{"formula": "delafossite CuGaO2", "sg": "R-3m", "xc": "r²SCAN+U", "modulus of rigidity [GPa]": 63, "elastic modulus [GPa]": 168}
{"formula": "Ca₂TiNbO₆", "sg": "P2₁/c", "xc": "r²SCAN+rVV10", "modulus of rigidity [GPa]": 99, "elastic modulus [GPa]": 252}